compound & case & theory & remark & result \\
\hline
nitrogen interstitial close to the SiO$_2$/Si$_3$N$_4$ interface & on the amorphous SiO$_2$ side of interface 2 at 1.1 Å, 1 N + 1 Si neighbours in the +1 state and 3 Si in the -3 state & TASK & one site in one model; one charge is only metastable; the same calculation in HSE06 missed its lab check & transition level above valence band of amorphous Si3N4 (0/-1) -0.14 eV \\
interstitial H near the interface of amorphous Al2O3 on amorphous Si3N4 & 2.4 Å into the amorphous Si3N4 from interface 2, bonded to 1 N at charge +1, bonded to 1 Si at charge -1 & HSE & one site in one model; a metastable level; not converged with the cell's size; this method missed its lab check & transition level above valence band of amorphous Si3N4 (0/-1) 0.56 eV; transition level below conduction band of amorphous Si3N4 (0/-1) 3.88 eV; transition level above valence band of amorphous Al2O3 (0/-1) 2.69 eV; transition level below conduction band of amorphous Al2O3 (0/-1) 2.75 eV \\